Computed values

F-terminated bixbyite In$_{2}$O$_{3}$(111) (3.4 F nm⁻²), reaction In* + 3 F* + 3 Hdmae(g) → In vacancy + In(dmae)3(g) + 3 HF(g) (dmae = 2-dimethylaminoethoxide) at a top In atom (originally bonded to 3 O and 3 F), surface area of 1.78 nm² per cell by ωB97M-V//r2SCAN+rVV10 (remark: r2SCAN+rVV10 missed its lab check on which materials etch) => overall reaction energy per atom removed 5.74 eV
B$_{4}$C [No. 8], $\mathrm{Li_{i}}$ defect by r²SCAN (remark: this charge state isn't settled) => nearest-neighbour Li–B distance, charge state -1 1.92 angstrom
HfZrO$_{4}$ [No. 7], $\mathrm{Ga_{Hf}}$–$\mathrm{Sc_{Hf}}$, polar orthorhombic phase, Hf and Zr in alternate (001) planes, charge -1, spin 1/2, about C1 symmetry, nucleus: O with 1 Sc at 2.05 Å, 1 Zr at 2.11 Å and 1 Hf at 2.17 Å, 2.69 Å from the atom with the most spin by DD-PBE0 on HSE06 geometries (remark: this charge is never the stable one) => isotropic part of the ¹⁷O hyperfine tensor -12.3 MHz, uniaxial hyperfine constant b of the oxygen-17 nucleus (A∥ = a + 2b) -11.6 MHz, quadrupolar coupling constant χ of oxygen-17 1.58 MHz, Voronoi spin population of the atom 0.067 electrons
amorphous In-Ga-Zn-O (In:Ga:Zn = 2:1:1), O atom (neighbours Ga at 1.86 Å (which has 4 O), Ga at 1.90 Å (3 O), Zn at 1.99 Å (4 O); 3.15 Å from the defect) at an O vacancy with one H 2.6 Å away (charge -1; as H on metal; the missing O was bonded to 1 In, 1 Ga and 2 Zn; the metals nearest to the vacant site are Ga at 1.6 Å, In at 1.7 Å, Zn at 2.2 Å, Zn at 2.3 Å and Zn at 3.6 Å) by HSE06 on r2SCAN geometries (remark: such values missed their lab check; a learned potential made the glass; metals trap two of the electrons, and in HSE06 such forms are almost never as stable as charge +1) => ¹⁷O C_Q 5.15 MHz, electric-field-gradient (EFG) asymmetry η 0.31
Si [No. 227], molybdenum interstitial at the 90° Shockley partial, Burgers vector 1/6⟨112⟩, line along ⟨110⟩, glide plane (111), core structure: glide set, with the single-period reconstruction, one defect per 15.4 Å of line by r²SCAN => nearest-neighbor distance of Mo at the dislocation core, charge state 0 2.33 angstrom, Löwdin charge on Mo at the dislocation core in charge state 0 0.13 e, distance of the lowest-energy site from the dislocation core centre, charge state 0 1.0 angstrom, excess Voronoi volume of its most stable site in the clean dislocation core, for charge state 0 2.1 %
otherwise adsorbate-free Si(001)-(2×1) capped by one monolayer of Ge, reaction Ge2H5* → GeH2* + GeH3* (decomposition of an adsorbed fragment; the group's GeH3 moves to a surface Ge atom that is three or more bonds from its site, and its Ge atom bonds to a surface Ge atom that is bonded to its site) at the two atoms of one dimer (Ge-Ge2H5 and Ge-H), A = 2.36 nm² per surface cell by transition-state theory on HSE06-D3(BJ)//r2SCAN+rVV10 (remark: r2SCAN+rVV10 missed its lab check on barriers; a lower path may exist; other bonds change too; the reference surface relaxed to a lower form) => log10(k/s⁻¹) at 400 °C -3.9, log10(k/s⁻¹) at 600 °C 0.2, log10(k/s⁻¹) at 800 °C 2.8, log10(k/s⁻¹) at 1000 °C 4.6
m-ZrO$_{2}$, $\mathrm{C_{O}}$–$\mathrm{La_{Zr}}$, charge -1, at a 4-fold site of O, C1 symmetry, local vibrational mode: the only one, an asymmetric Zr-C-Zr stretch by r²SCAN (remark: its lab check passed, but had no case like this) => harmonic frequency ω 865 cm^-1, harmonic wavenumber ν̃ with the defect's carbon-12 atom replaced by carbon-13 838 cm^-1
inward diffusion of N at the Al/Ni-terminated NiAl(110) surface, the most weakly bound atom of an adsorbed layer of 10.0 N atoms/nm² (7 per cell), with the others left on the surface, from its most stable site up to 2.15 Å deep to that 2.15 to 4.3 Å deep by BEEF-vdW on rescaled rev-vdW-DF2 geometries (remark: not checked against measurements; the layer reconstructs the surface, and other reconstructions may be lower) => E$_{a}$ (overall, without ZPE) 0.36 eV
fluorinated ($\bar{1}$11) surface of monoclinic HfO$_{2}$ with 18.3 F atoms per nm², ligand transfer F* + SiFCl3 → Cl* + SiF2Cl2, which hands Cl to a top Hf atom (originally bonded to 5 F and 3 O), surface area of 1.31 nm² per cell by HSE06-D3(BJ)//r2SCAN+rVV10 (remark: r2SCAN+rVV10 missed its lab check on barriers; the barrier may be largely the molecule's release from another site; the starting site has a lower form; the surface is metastable, as it has a lower form) => forward activation barrier starting from the adsorbed reactant 1.16 eV, energy of the TS referenced to the separated reactants 0.51 eV, activation energy of the reverse reaction, measured from the adsorbed products 0.72 eV
amorphous In-Ga-Zn-O (In:Ga:Zn = 2:3:1), O atom (bonded to 3 In and 1 Ga; 3.89 Å from the defect) at an O vacancy holding one H (charge +1; as H on metal; the missing O was bonded to 2 In and 2 Ga; nearest metals In at 2.1 Å, Ga at 2.2 Å, Ga at 2.4 Å, In at 2.5 Å and Zn at 2.9 Å) by r²SCAN (remark: not checked against measurements; a learned potential made the glass; without the cell's charged background, about 0.2 eV higher per unit of positive charge; with the core hole its sign may differ) => initial-state ΔBE(O 1s) vs. the O mean in the defect-free film 0.01 eV, defect-induced initial-state shift in the O 1s binding energy of the same atom 0.03 eV
gallium zinc oxide (amorphous, 1 Ga per 1 Zn), O atom (bonded to 2 Ga and 1 Zn; 3.23 Å from the defect) at interstitial H (charge -1; as a hydroxyl; nearest metals Zn at 2.2 Å, Zn at 2.4 Å, Ga at 2.5 Å, Ga at 3.0 Å and Ga at 3.0 Å) by LAK on r2SCAN geometries (remark: such values missed their lab check; a learned potential made the glass; metals trap two of the electrons; includes a lasting rearrangement of the glass) => ¹⁷O C_Q 4.41 MHz
gallium zinc oxide (amorphous, 1 Ga per 2 Zn), O atom (neighbours Zn at 1.95 Å (which has 4 O), Zn at 2.00 Å (4 O), Ga at 2.04 Å (4 O), Zn at 2.05 Å (4 O); 2.57 Å from the defect) at interstitial H (charge -1; as H on metal; nearest metals Ga at 1.7 Å, Zn at 1.7 Å, Ga at 2.6 Å, Zn at 2.9 Å and Zn at 3.3 Å) by HSE06 ΔSCF on r2SCAN geometries (remark: not checked against measurements; a learned potential made the glass; usually not the lowest form at this charge; without the cell's charged background, about 0.2 eV higher per unit of positive charge) => E$_{B}$(O 1s) − ⟨E$_{B}$(O 1s, defect-free film)⟩ -0.02 eV
clean W(110), band of the W-F stretch of F bonded to Mo and W (mixed with the antisymmetric Mo-F stretch of F bonded to Mo and W; 3 modes per cell) at the reacting site after the step MoF6 → MoF5* + F*, in-plane cell area of 1.1 nm² by r2SCAN+rVV10 (remark: such values missed their lab check in r2SCAN+rVV10; the product may have lower forms) => lowest harmonic normal-mode frequency within the band 328 cm^-1, position of the band's highest-lying mode in the harmonic approximation 344 cm^-1
uncoated TiN(100) substrate, ordered monolayer of the phosphonic acid C11H23O3P (R-PO(OH)2 → RPO3H* + ½ H2, R = undec-10-enyl), 3.74 molecules/nm², 1 per cell by BEEF-vdW on rev-vdW-DF2 geometries (remark: not checked against measurements) => average reaction energy per adsorbate (uncoated surface and gas as reference, negative = favourable) -3.27 eV, work function of the unfunctionalized surface 3.15 eV
gaseous SiCl2(OMe), name: dichloro(methoxo)silicon by binary-encounter-Bethe (BEB) theory on Hartree-Fock orbitals with an ωB97M-V threshold (remark: this method missed its lab check) => maximum total electron ionization cross section σ$_{max}$ 12.7 Å²
(101) surface of α-cristobalite SiO$_{2}$ with 4.9 Q³ silanols per nm², reaction O-SiH2(SiH3)* + H2O → O-SiH2(OH)* + SiH4 (co-reactant's ligand exchange; following O-H* + Si3H8 → O-SiH2(SiH3)* + SiH4; the grafted Si is bonded to one O of the surface), in-plane supercell area of 1.63 nm² by HSE06-D3(BJ)//r2SCAN+rVV10 with a CCSD(T) cluster correction (remark: r2SCAN+rVV10 missed its lab check on barriers) => E(TS) − E(adsorbed reactants) 1.73 eV, E(TS) − E(separated reactants) 1.02 eV, reverse barrier height measured from the adsorbed product state 2.77 eV
indium zinc oxide (amorphous, 5 In per 1 Zn), O atom (bonded to 3 In and 1 Zn; 2.60 Å from the defect) at interstitial H (charge -1; as H on metal; nearest metals In at 1.7 Å, In at 1.8 Å, In at 2.7 Å, Zn at 3.4 Å and Zn at 3.6 Å) by HSE06 on r2SCAN geometries (remark: such values missed their lab check; a learned potential made the glass; usually not the lowest form at this charge; the sign means little, as η is near 1) => ¹⁷O C_Q 1.94 MHz
freestanding (0001)-oriented film of wurtzite GaN (P63mc, 6 cation layers thick), 2×2 in-plane cell, positive termination decorated with F⁻ and negative termination with H⁺, 1 of each per 35 Å² by r2SCAN+rVV10 (remark: not checked against measurements; the relaxation didn't fully converge; unsure, as the film's gap is nearly or fully closed in r2SCAN+rVV10; without spin, though a triplet is lower in r2SCAN+rVV10; it may have no barrier to the lower form; sensitive to the arrangement of H; only metastable) => E$_{vac}$ at the face with positive polarisation charge referenced to E$_{vac}$ at the face with negative polarisation charge -0.58 eV
short-circuited IrO$_{2}$(101)/wz-ZnO(0001)/IrO$_{2}$(101) heterostructure with each electrode terminated by its O plane, 8 cation planes thick, rutile IrO2 strained to fit the film, abrupt single-domain model, planes counted from the interface that the polarization points away from by r2SCAN+rVV10 (remark: not checked against measurements) => cation–anion polar displacement along the film normal in cation plane 1 0.60 angstrom, cation–anion polar displacement along the film normal in cation plane 2 0.61 angstrom, cation–anion polar displacement along the film normal in cation plane 3 0.60 angstrom, cation–anion polar displacement along the film normal in cation plane 4 0.60 angstrom, cation–anion polar displacement along the film normal in cation plane 5 0.60 angstrom, cation–anion polar displacement along the film normal in cation plane 6 0.60 angstrom
reaction Ru(Me-amd)2(CO)2* → Ru(CH3NC(CH3)NCH2)(Me-amd)(CO)2* + H* on Ru(10-15) precovered with 5.9 Si per nm², 1.69 nm² cell, Me-amd: N,N'-dimethylacetamidinate by harmonic transition-state theory on optB88-vdW//rev-vdW-DF2 (remark: the same calculation in rev-vdW-DF2 missed its lab check on clean surfaces' barriers; may be too fast, as any rise to the separated fragments isn't counted) => log10 of the reactive sticking coefficient at 300 °C 0.0
SiHCl(OH)$_{2}$ + H$_{2}$O → SiH(OH)$_{3}$ + HCl (gas-phase protonolysis) by ωB97M-V//ωB97X-D3(BJ) => Eckart tunnelling correction κ for the highest-energy TS at 100 °C 1, Eckart tunnelling correction κ for the highest-energy TS at 200 °C 1, Eckart tunnelling correction κ for the highest-energy TS at 300 °C 1, Eckart tunnelling correction κ for the highest-energy TS at 400 °C 1
gaseous SrO, name: strontium monoxide by binary-encounter-Bethe (BEB) theory on G0W0 levels//ωB97X-D3(BJ) (remark: not checked against measurements) => electron energy at the peak of the ionisation cross section 50 eV
gas-phase channel e⁻ + NbF$_{5}$·C5H5N → NbF$_{4}$·C5H5N⁺ + F + 2 e⁻, py: pyridine by B2GP-PLYP-D3(BJ)//ωB97X-D3(BJ) (remark: not checked against measurements) => thermochemical threshold E$_{th}$(0 K) 12.14 eV
gallium zinc oxide (amorphous, 1 Ga per 5 Zn), Ga atom (bonded to 4 O at 1.81 to 1.91 Å), quenched structure 3, no defects by r2SCAN with semicore states (remark: such values missed their lab check; a learned potential made the glass) => ⁷¹Ga quadrupolar coupling constant C_Q 24.3 MHz